{"compound": "KAsF6", "space_group": "R-3", "system": "-3% uniaxial strain along [0001]", "method": "r²SCAN", "computed energy gap [eV]": 6.56}
{"compound": "GaNbO4", "space_group": "C2/m", "method": "r²SCAN", "remark": "without LO-TO splitting", "highest phonon wavenumber at q = 0 (without LO–TO splitting) [cm⁻¹]": 919}